First-principles data

Calculations on a Ga atom (bonded to 5 O at 1.92 to 1.97 Å) in amorphous form of Ga2O3 (non-defective cell, melt-quench realization 4) with HSE06 on r2SCAN geometries (remark: such values missed their lab check; a learned potential made the glass) yield a quadrupole interaction constant C_Q of the ⁷¹Ga nucleus of 16.7 MHz.
Calculations on the Ga–Nb complex (GaSn–NbSn) in tetragonal rutile SnO2 (charge 0, atom: Ga with 6 O at 1.96 to 2.18 Å, part of the defect) with HSE06 ΔSCF on r2SCAN geometries (remark: such values missed their lab check, which had only other elements) yield a Ga 2p core-level shift with respect to Ga_Sn in the -1 charge state of 0.78 eV.
With LAK + Boltzmann transport with a constant mean free path, we obtain for ThCr2Si2-type LaPd2As2 (r²SCAN geometry) (remark: not checked against measurements) a three-axis average of the transverse orbital MR at a field-mean free path product of 100 T nm of 0.82 %, a three-axis average of the transverse orbital MR at a field-mean free path product of 1000 T nm of 21 %, a three-axis-averaged longitudinal orbital magnetoresistance at Bλ = 100 T·nm of 0.51 % and a three-axis-averaged longitudinal orbital magnetoresistance at Bλ = 1000 T·nm of 12 %.
With LDA on r2SCAN+rVV10 geometries, we obtain for an MFM capacitor at V = 0 (film: Pca21 Hf0.5Zr0.5O2 (001), both electrodes: W (110)) (8 cation planes thick, ordered alloy, bcc W strained to fit the film, abrupt single-domain model, polarization counted from cubic fluorite, with 1/2 O removed and 1/2 F added for each outermost cation at its top interface) (remark: not checked against measurements) an interface-averaged electron Schottky barrier in the up-polarized state minus that in the down-polarized state of 0.05 eV and an energy of the up-polarized state relative to the down-polarized state of -0.15 J m-2.